Calculated properties

trigonal Al3In3N4P2 (P3m1) by r2SCAN → density of states within about 0.4 eV of the Fermi level 0.064 states/eV per atom
Sc4GaN5 (C2/m) by LDA → volume 10.6 Å³ per atom